Hf4PtAu2Si (#38), (211) surface / DFT-r2SCAN / specific surface energy 1.55 J m⁻²
Al3RhO6 (R3), (01-12) surface / r2SCAN+rVV10 / specific surface energy 2.08 J m⁻²